First-principles data

unsupported 8-cation-layer (001) slab cleaved from ferroelectric o-Hf0.5Zr0.5O2 (Pca21), polarization along c, alternating Hf and Zr planes, 1 F⁻ adsorbed on the positive surface and as many O replaced by F on the negative surface per 26 Å² cell
functional: HSE06 on r2SCAN+rVV10 geometries
remark: not checked against measurements
E_surf (mean of both faces, relative to the crystal and free HF and H2O at 0 K): 1.00 J m⁻²
excess energy over the bulk monoclinic (P21/c) polymorph and free HF and H2O molecules at 0 K: 274.1 meV per cation
parent-crystal ΔE vs. bulk monoclinic (P21/c): 67.1 meV per cation
E_vac at the face with positive polarisation charge referenced to E_vac at the face with negative polarisation charge: -0.68 eV

V_O filled by one H in amorphous In-Zn-O, In:Zn = 1:1, charge: +1, H–Zn bonds: 1.75 Å, 1.82 Å, 2.17 Å, H to nearest O: 2.74 Å
functional: r²SCAN
remark: a learned potential made the glass; this method's wavenumbers just missed their lab check
highest harmonic vibrational frequency of H: 1119 cm⁻¹
Bader charge on H: -0.47 e

zinc-blende AlAs (F-43m), interstitial Zn
functional: r2SCAN with HSE06 band edges
remark: a lower state may be missing
charge-state transition level (+2/0) referenced to the VBM: 1.26 eV
charge-state transition level (+2/0) under the CBM: 0.83 eV

amorphous SiO2 bearing 4.1 OH groups per square nanometer, Si atom (in C2H8NOSi; bonded to H, O and N, and to O of the surface) of the adsorbed product of the step O-SiH(NMe2)2* + H2O → O-SiH(NMe2)(OH)* + HNMe2 (earlier: SiH(NMe2)3 binds at O-H and loses NMe2 as HNMe2), adsorbed at a surface density of 0.69 × 10¹⁴ per cm²
functional: r2SCAN ΔSCF on r2SCAN+rVV10 geometries
remark: not checked against measurements; one small patch, and a learned potential made the glass; the surface is metastable, as it has a lower form; the product may have lower forms
core-level Si 2p3/2 binding-energy shift (relative to Si bonded to H and 3 N in gaseous SiH(NMe2)3): 1.36 eV
initial-state part of the Si 2p3/2 shift (relative to Si bonded to H and 3 N in gaseous SiH(NMe2)3): 1.52 eV
final-state (screening) part of the Si 2p3/2 shift (relative to Si bonded to H and 3 N in gaseous SiH(NMe2)3): -0.16 eV

amorphous InGaZnO4, Ga atom (bonded to 4 O; 3.24 Å from the defect) at interstitial H (charge +1; as a hydroxyl; nearest metals Ga at 2.4 Å, Ga at 2.5 Å, Zn at 2.7 Å, Ga at 3.0 Å and Ga at 3.1 Å)
functional: r²SCAN
remark: not checked against measurements; a learned potential made the glass; without the cell's charged background, about 0.2 eV higher per unit of positive charge; with the core hole its sign may differ
Ga 1s binding energy shift in the initial-state approximation, relative to the Ga mean in the pristine film: 0.41 eV
Ga 1s BE shift (initial state only, same atom, defective minus pristine): 0.02 eV

Al(iPr-amd)Cl2 adsorbed on Al-terminated θ-CuAl2(001), iPr-amd: N,N'-diisopropylacetamidinate
functional: r2SCAN+rVV10//rev-vdW-DF2
remark: the same calculation in rev-vdW-DF2 missed its lab check on binding energies
harmonic ΔG_ads at 200 °C, 10 Pa: 0.25 eV
harmonic ΔG_ads at 300 °C, 10 Pa: 0.62 eV
harmonic ΔG_ads at 400 °C, 10 Pa: 0.98 eV

GaN, Co_{i}, charge-state-specific ground-state geometry
functional: HSE06
remark: not checked against measurements
relaxation volume in charge state +2 with the Fermi level at the valence band maximum: 11.5 Å^3
relaxation volume in charge state +2 with the Fermi level at the conduction band minimum: 23.7 Å^3
slope of defect formation energy vs. (001) biaxial tensile strain, charge state +2, Fermi level at VBM: -294 meV/%
dE^f/dε under [100] uniaxial tension, charge state +2, E_F = E_V: -100 meV/%

reaction MoH2(EtCp)2(g) + 14 O2(g) → Mo(s) + 14 CO2(g) + 10 H2(g)
functional: r2SCAN+rVV10//rev-vdW-DF2
remark: this method missed its lab check, putting depositions too far uphill
electronic energy of reaction: -52.70 eV
Gibbs reaction energy at 200 °C, all gases at 1 bar each: -58.92 eV
Gibbs reaction energy at 300 °C, all gases at 1 bar each: -59.95 eV
Gibbs reaction energy at 400 °C, all gases at 1 bar each: -61.00 eV

ZrB2 (P6/mmm), Co migration by the interstitial mechanism
functional: optB86b-vdW on r2SCAN geometries
remark: not checked against measurements; may not be converged with the cell's size
dissolution energy of Co at the rate-limiting saddle point (reference: bulk cobalt): 7.52 eV

amorphous HfO2 with 0.8 Br per nm² put in place of OH, relative to a starting surface with 6.7 OH per nm², reaction OH(surface) + HBr(g) → Br(surface) + H2O(g), 1.20 nm² surface cell
functional: rev-vdW-DF2//r2SCAN+rVV10
remark: not checked against measurements; one patch of a glass that a learned potential made
integral reaction energy at this coverage, averaged from zero coverage: -0.67 eV

gas-phase dissociative electron attachment e⁻ + 1-C6H12 → CH2CHCH2CH2⁻ + C2H5, parent molecule: 1-hexene
functional: ωB97M-V//ωB97X-D3(BJ)
remark: not checked against measurements
E_th (thermochemical, 0 K): 3.59 eV

gaseous PH2(NHMe), name: (methylamino)phosphine
functional: r2SCAN-D4//ωB97X-D3(BJ)
remark: not checked against measurements
vertical IP: 9.10 eV
adiabatic ionization energy: 7.96 eV